Simulation summary

the reaction Rh(CH2CHCHCH2)(Cp)* → Rh(Cp)* + CH2CHCHCH2* on Rh(211) precovered with 11.2 H per nm² (surface cell area 1.78 nm²) was studied in r2SCAN+rVV10//rev-vdW-DF2 (remark: the same calculation in rev-vdW-DF2 missed its lab check on clean surfaces' barriers; the slab's lower magnetic state isn't used), where its activation barrier from the adsorbed reactant equals 0.06 eV and its energy of the transition state relative to the gas-phase reactant equals -3.40 eV. Sb_2 cluster on Ru(0001) fully covered with H occupying the fcc hollow sites (minimum-energy configuration found, non-reacted with the surface) was studied in DFT-PBEsol (remark: the same calculation in r2SCAN+rVV10 missed its lab check; includes the adatoms' reaction with the surface's H), where its binding energy per atom against isolated adatoms (positive if bound) equals -0.01 eV and its energy to detach one atom as an isolated adatom equals -0.02 eV. An O atom (bonded to 1 In and 2 Ga; 2.86 Å from the defect) at an O vacancy (charge 0; the missing O was bonded to 4 Ga; nearest metals Ga at 1.5 Å, Ga at 2.0 Å, Ga at 2.3 Å, Ga at 2.4 Å and Ga at 3.3 Å) in amorphous InGaO_x (In/Ga = 1/5) was studied in HSE06 on r2SCAN geometries (remark: such values missed their lab check; a learned potential made the glass), where its quadrupole coupling C_Q of ¹⁷O equals 6.35 MHz. Within DFT-HSE06, the complex formed by substitutional arsenic on the silicon site and a silicon-on-carbon antisite defect in 4H-silicon carbide (space group P63mc, hexagonal) (4H polytype, charge 0, spin 1/2, on the hexagonal site of C and the quasi-cubic site of Si, about Cs symmetry, nucleus: As with 3 C at 1.97 to 1.98 Å and 1 Si at 2.21 Å, part of the defect and with the most spin) (remark: this charge is never the stable one; the isotropic part lacks core polarization; in a test radical the isotropic part was over 25% off the all-electron value) is found to have a principal ⁷⁵As hyperfine value (smallest in size) of 1361 MHz, a principal ⁷⁵As hyperfine value (middle in size) of 1362 MHz and a principal ⁷⁵As hyperfine value (largest in size) of 1491 MHz. gaseous HOF (name: hypofluorous acid) was studied in binary-encounter-Bethe (BEB) theory on G0W0 levels//ωB97X-D3(BJ) (remark: not checked against measurements), where its electron energy at the peak of the ionization cross section equals 110 eV. The complex formed by substitutional aluminum on the silicon site and substitutional phosphorus on the silicon site in Si2N2O (disilicon dinitride oxide) (space group Cmc21, orthorhombic) (charge -1, spin 1/2, about C1 symmetry, nucleus: Si with 1 O at 1.62 Å and 3 N at 1.71 to 1.73 Å, 2.98 Å from the atom with the most spin) was studied in r2SCAN on HSE06 geometries (remark: this charge is never the stable one; the isotropic part lacks core polarization), where its isotropic ²⁹Si hyperfine coupling a equals -18.1 MHz and its axial ²⁹Si hyperfine coupling b (A∥ = a + 2b) equals -1.34 MHz. The reaction Si-O + HBr → Si-Br + H-O of one molecule with one Si-O bond in amorphous phase of Si4O5N2 (one bond selected for low ETS, r = 1.62 Å, θ(Si–O–Si) = 132°, nearest neighbors of attacked Si: 2 O and 2 N, of leaving O: 2 Si) was studied in transition-state theory on r2SCAN+rVV10 (remark: not checked against measurements; a learned potential made the glass; the attacked bond doesn't fully break; no tunnelling or back reaction), where its log10 of the prefactor in s⁻¹ (including the zero-point term, 25 °C) equals 11.3, its log10 of the rate constant in s⁻¹ (once the molecule is beside the bond, 400 °C) equals 4.8, its log10 of the rate per bond in s⁻¹ (in equilibrium with the gas at 1 bar, 400 °C) equals 0.5, its log10 of the prefactor in s⁻¹ (including the zero-point term, 400 °C) equals 11.7, its log10 of the rate constant in s⁻¹ (once the molecule is beside the bond, 900 °C) equals 7.8 and its log10 of the rate per bond in s⁻¹ (in equilibrium with the gas at 1 bar, 900 °C) equals 2.5. An ordered monolayer of the phosphonic acid C10H6F17O3P (R-PO(OH)2 → RPO3H* + H*, R = 1H,1H,2H,2H-perfluorodecyl, H* on a surface anion) on clean rutile GeO2 (110) surface (areal density 3.74 nm⁻², 2-molecule supercell) was studied in optB88-vdW on rev-vdW-DF2 geometries (remark: this kind of calculation missed its lab check; sensitive to the slab's thickness; such changes were mostly too negative; a proton has passed between the heads, so the equation gives their average form), where its change in work function on coating (the step in the vacuum level, with no band bending) equals -0.68 eV. Within HSE06 on r2SCAN+rVV10 geometries, Sc-doped polar orthorhombic Hf0.75Zr0.25O2 (Pca2₁) with Sc on 6.25% of cation sites and charge-compensating vacancies on 1.56% of O sites (cell relaxed to zero stress, single Hf23Zr7Sc2O63 SQS, all units switched together through Pbcm, oxygen penetrating the cation planes) is found to have a calculated band gap (at the transition state) of 4.87 eV. A Ga atom (bonded to 3 N at 1.87 to 1.88 Å and 1 H at 1.93 Å; bonded to the added H; 3.3 Å into the GaN from the interface at the N face (000-1) of GaN) at interstitial H (charge +1; 5.2 Å into the GaN from the interface at the N face (000-1) of GaN) in a stack of Si3N4/GaN (polar faces) was studied in PBEsol ΔSCF on HSE06 geometries (remark: atoms' shifts narrowly missed their lab check; one small model of the interface), where its core-level Ga 2p binding-energy shift (relative to the mean line inside the GaN without the defect) equals 1.28 eV, its initial-state part of the Ga 2p shift (relative to the mean line inside the GaN without the defect) equals 1.39 eV and its final-state (screening) part of the Ga 2p shift (relative to the mean line inside the GaN without the defect) equals -0.11 eV. Within B2GP-PLYP-D3(BJ)//ωB97X-D3(BJ), the gas-phase dissociative ionization e⁻ + AsH2(hmds) → AsH(hmds)⁺ + H + 2 e⁻ (hmds: bis(trimethylsilyl)amido) (remark: not checked against measurements) is found to have a thermochemical threshold energy at 0 K of 9.34 eV. Within r2SCAN+rVV10, the reaction O-Zr(NEtMe)3* + H → O-Zr(NEtMe)2(NMeCHMe)* + H2 (hydrogen abstraction by a radical; following O-H* + Zr(NEtMe)4 → O-Zr(NEtMe)3* + HNEtMe; the grafted Zr is bonded to one O and one OH of the surface) on low-cristobalite SiO2(101) carrying 4.9 single (Q³) SiOH groups per 100 Å² (1.63 nm² supercell) is found to have a zero-point correction to the reaction energy (from the separated reactants to the separated products) of -0.10 eV. The reaction N-H* + GaCl3 → N-GaCl2* + HCl (first ligand exchange) on GaN(10-10), with one NH2 on each top Ga and one H on each top N (0.99 nm² cell) was studied in r2SCAN+rVV10 (remark: not checked against measurements), where its adsorption energy before reaction (negative if bound) equals -2.44 eV, its reaction energy (from the separated reactants to the separated products) equals -1.02 eV, its reaction energy (from the separated reactants to the separated products, at the best site found) equals -1.37 eV, its reaction energy (from the separated reactants to the adsorbed products, before desorption) equals -2.66 eV and its desorption energy of the gaseous product equals 1.64 eV. Within DFT-PBEsol, a (110) superlattice of rock-salt MgO and ZnO (1 and 1 cation planes in turn, stress-free) (remark: not checked against measurements) is found to have an energy relative to 0.5 rock-salt MgO + 0.5 wurtzite ZnO of 95.8 meV per formula unit. Within ωB97X-D3(BJ), the gas-phase oxidative addition TaHCp2 + CH3OH → TaH2(CH3O)Cp2 (remark: the path may end in a higher isomer of the product) is found to have a reaction entropy at 298 K and 1 bar of -179.7 J/(mol K) and a zero-point contribution to the reaction enthalpy of 4.4 kJ/mol. A Zn atom (bonded to 4 O at 1.93 to 2.11 Å) in amorphous In-Zn oxide (In:Zn = 5:1) (defect-free, quenched sample 5) was studied in DFT-r2SCAN (remark: such values missed their lab check; a learned potential made the glass), where its quadrupole coupling C_Q of ⁶⁷Zn equals 13.7 MHz and its field-gradient asymmetry η equals 0.51. the Si-Ge bond-breaking step in wet etching of SiGe (modeled by the SiH2(GeH3)-GeH3 cluster) by liquid water (no further explicit solvent waters, etchant at 1 M, direct pathway, no adduct) was studied in DLPNO-CCSD(T)/CBS//B3LYP-D4 plus ωB97M-V/SMD solvation (remark: this method missed its lab check; the change with temperature is unreliable; ωB97M-V's barriers for Ge and SiGe are far above those from measured etch rates), where its log10 of the Eyring rate per bond in s⁻¹ (80 °C, in pure water) equals -13.3 and its log10 of the Eyring rate per bond in s⁻¹ (160 °C, in pure water) equals -9.2. Within DFT-r2SCAN, lanthanum- and silicon-doped Pca2_1 HfO2 with the two dopants on 12.5% and 6.25% of the cation sites respectively and 3.12% of the O sites vacant for charge compensation (zero stress, single Hf26La4Si2O62 SQS, single domain, axis 1 ∥ long axis, axis 3 ∥ P (fluorite reference)) (remark: not checked against measurements) is found to have a piezoelectric constant d33 of -1.5 pm/V, a piezoelectric constant d31 of -3.3 pm/V, a piezoelectric constant d32 of 0.6 pm/V, a piezoelectric constant d15 of 9.8 pm/V, a piezoelectric constant d24 of 34.4 pm/V and a piezoelectric constant d33,f of a clamped film (along c) of -2.18 pm/V. The complex formed by substitutional chlorine on the oxygen site and substitutional germanium on the zirconium site in monoclinic zirconium oxide (charge 0, spin 1/2, on the O site with 3 Zr at a mean 2.09 Å, about C1 symmetry, nucleus: Zr with 6 O at 2.05 to 2.24 Å and 1 Cl at 2.44 Å, 4.57 Å from the atom with the most spin) was studied in DD-PBE0 on HSE06 geometries (remark: this charge is never the stable one; the isotropic part is numerically unsure by about 3 MHz; the isotropic part lacks core polarization), where its isotropic ⁹¹Zr hyperfine coupling a equals -9.46 MHz. Within RPBE//rev-vdW-DF2, the reaction Si3H8* → SiH3SiH2* + SiH3* on Si-terminated PtSi(011) (axes b < a < c) precovered with 6.3 Cl per nm² (surface cell area 1.58 nm²) is found to have an energy of the transition state relative to the gas-phase reactant of 3.15 eV. The reaction O-H* + O-HfCl3* → (O)2HfCl2* + HCl (later ligand exchange; following O-H* + HfCl4 → O-HfCl3* + HCl; the grafted Hf is bonded to one O and one OH of the surface) on amorphous HfO2 with 6.7 OH per nm² (1.19 nm² cell) was studied in r2SCAN+rVV10 (remark: one patch of a glass that a learned potential made), where its zero-point correction to the activation barrier equals -0.13 eV. Within HSE06 on r2SCAN geometries, a Ga atom (bonded to 5 O at 1.88 to 1.97 Å) in amorphous GaZnO_x (Ga/Zn = 1/1) (undefected host, quenched structure no. 8) (remark: such values missed their lab check; a learned potential made the glass) is found to have a quadrupole coupling C_Q of ⁷¹Ga of 14.8 MHz. a bilayer of GaSe-type GaInS2 (S-Ga-In-S from the bottom) on HfSe2 midway between AbC AbbA and AbC BccB stacking (bottom-up stacking notation, uppercase anions, strained into a commensurate 1×1 cell) was studied in rev-vdW-DF2 (remark: not checked against measurements), where its electrostatic potential step (vacuum above minus below) equals -318.5 mV. An O atom (neighbours In at 2.07 Å (which has 5 O), In at 2.10 Å (6 O), In at 2.10 Å (5 O)) in amorphous multicomponent oxide with In, Ga and Zn cations in a mole ratio of 3:1:1 (defect-free, melt-quenched sample 5, broadened by 1 eV, energy scale aligned to the experimental peak of ZnO) was studied in r2SCAN with half a core hole (remark: such values missed their lab check; a learned potential made the glass), where its onset of the O K-edge absorption (where the cross-section reaches 0.25 Mb) equals 530.91 eV, its centroid of the O K-edge absorption (over 528 to 548 eV) equals 538.53 eV, its peak energy of the O K-edge absorption (1st of 6 peaks) equals 533.0 eV, its peak energy of the O K-edge absorption (2nd of 6 peaks) equals 535.0 eV, its peak energy of the O K-edge absorption (3rd of 6 peaks) equals 537.4 eV and its peak energy of the O K-edge absorption (4th of 6 peaks) equals 539.8 eV. A recoiling B atom in BN (space group F-43m) (bonded to 4 N, 184-atom cell at 0 K, kicked along [1 1 0.17], 28° from pointing at a bonded neighbour, on a line that passes 0.3 Å from the B atom 2.5 Å ahead) was studied in r2SCAN molecular dynamics (remark: not checked against measurements), where its threshold displacement energy (for any lasting damage) equals 49.1 eV and its threshold displacement energy (for a Frenkel pair, not necessarily of the struck atom) equals 49.1 eV. Within r2SCAN-D4//ωB97X-D3(BJ), the gas-phase ligand-exchange reaction RuCl4 + SiH2I2 → RuCl3I + SiH2ClI (remark: not checked against measurements; a ground state's spin is unsure) is found to have a reaction enthalpy at 298 K of -51.9 kJ/mol. Within DFT-HSE06, an O vacancy with added N near the interface of amorphous HfO2 on amorphous In2O3 (1.3 Å into the amorphous In2O3 from interface 1) (remark: one site in one model; a nearby site is lower; a lower state of another sort isn't counted; a lower structure may be missing; the passivant doesn't stay bonded at the defect; includes a wider rearrangement of the stack; an unsure charge correction; not checked against measurements) is found to have a binding energy (positive if bound) relative to a free N atom (Fermi level at the VBM of amorphous In2O3) of 8.89 eV and a binding energy (positive if bound) relative to a free N atom (Fermi level at mid-gap of amorphous In2O3) of 5.83 eV. Within transition-state theory on rev-vdW-DF2//r2SCAN+rVV10, the reaction SiH3* → SiH2* + H* (further dissociation; following SiH3(NiPr2) → SiH3* + NiPr2*; the grafted Si is bonded to one O of the surface) on bare Al2O3(0001) (α phase) (1.37 nm² surface cell) (remark: not checked against measurements) is found to have a log10 of the rate constant of crossing the barrier in s⁻¹ (100 °C) of 8.6, a log10 of the rate constant of crossing the barrier in s⁻¹ (200 °C) of 9.3, a log10 of the rate constant of crossing the barrier in s⁻¹ (300 °C) of 9.8 and a log10 of the rate constant of crossing the barrier in s⁻¹ (400 °C) of 10.1. gaseous Te(OH)(OiPr) (name: hydroxo(isopropoxo)tellurium) was studied in G0W0@ωB97X-D3(BJ)//ωB97X-D3(BJ), where its binding energy of occupied level 1 (counted from the highest, with levels of like energy grouped) equals 8.2 eV. Pt(i) diffusion in Ti3SiC2 (titanium silicocarbide) (space group P63/mmc, hexagonal) was studied in DFT-r2SCAN (remark: not checked against measurements), where its migration barrier (within the (001) plane) equals 0.23 eV and its solution energy at the highest saddle (against bulk Pt) equals 0.07 eV. Within DFT-r2SCAN, Mg migration by the vacancy mechanism in VN (space group P-6m2) (on V's site, paired with a vacancy of V) (remark: not checked against measurements; a structure wasn't relaxed in its final electronic state; activation energies built on it missed their lab check) is found to have a migration barrier (within the (001) plane) of 2.53 eV, a upper bound on the migration barrier (in all three dimensions) of 3.11 eV and a top of the highest hop in which the guest moves (above the lowest guest-vacancy pair) of 1.04 eV. Br + Sn(CH3)4 → HBr + Sn(CH2)(CH3)3 (abstraction, gas phase) was studied in PW6B95-D3(BJ) on a saddle from the learned potential OrbMol-v2 (remark: not checked against measurements; DFT didn't confirm this saddle), where its transition-state electronic energy relative to the separated reactants (doublet path) equals 32.0 kJ/mol.